Formula & Case & Method & Remark & Length of the new Cl-Si bond in the product [Å] \\
\hline
am-SiO$_2$ with 4.1 F per nm² of surface & ligand transfer F* + SiHCl(CH3)2 → Cl* + SiHF(CH3)2, which hands Cl to a top Si atom (originally bonded to 3 O and 1 F), cell area 1.45 nm² & r2SCAN+rVV10 & one patch of a glass that a learned potential made & 2.01 \\